Simulation summary

According to HSE06 hybrid DFT, an Y-on-Si substitution in zinc-blende Si₀.₅Ge₀.₅ [F-43m, no. 216] (an ordered alloy, charge 0, spin 1/2, about Cs symmetry, nucleus: Ge with 3 Si at 2.37 to 2.39 Å and 1 Y at 2.82 Å, part of the defect and with the most spin) (remark: sensitive to the k-mesh; rough, as it's sensitive to the k-mesh; the isotropic part lacks core polarization) has an isotropic hyperfine coupling A_iso of the ⁷³Ge nucleus of -118 MHz and a ⁷³Ge dipolar hyperfine constant T (A∥ = a_iso + 2T) of -19.9 MHz.
According to HSE06 hybrid DFT, a Mg-on-Ge substitution in hexagonal GeO₂ (charge -1, spin 1/2, about C2 symmetry, nucleus: Ge with 4 O at 1.74 to 1.76 Å, 1.74 Å from the atom with the most spin, mean of 2 alike) (remark: the isotropic part lacks core polarization) has an isotropic hyperfine coupling A_iso of the ⁷³Ge nucleus of 15.2 MHz and a ⁷³Ge dipolar hyperfine constant T (A∥ = a_iso + 2T) of -0.23 MHz.
At the DD-PBE0 on HSE06 geometries level, a substitutional Au dopant in diamond-cubic Ge [Fd-3m, no. 227] (at the measured lattice, charge 0, spin 1/2, about Cs symmetry, nucleus: Ge with 3 Ge at 2.43 to 2.48 Å and 1 Au at 2.48 Å, with the most spin, mean of 2 alike) (remark: sensitive to the k-mesh; rough, as it's sensitive to the k-mesh; the isotropic part lacks core polarization) shows an isotropic hyperfine coupling A_iso of the ⁷³Ge nucleus of -31.7 MHz and a ⁷³Ge dipolar hyperfine constant T (A∥ = a_iso + 2T) of -6.66 MHz.
At the HSE06 hybrid DFT level, the complex formed by a Ca-on-Al substitution and a Ge-on-Al substitution in α-Al₂O₃ (charge +1, spin 1/2, about C1 symmetry, nucleus: Ge with 6 O at 1.88 to 1.92 Å, part of the defect, 5.3 Å from the atom with the most spin) (remark: the isotropic part lacks core polarization) shows an isotropic hyperfine coupling A_iso of the ⁷³Ge nucleus of 0.12 MHz and a ⁷³Ge dipolar hyperfine constant T (A∥ = a_iso + 2T) of -0.03 MHz.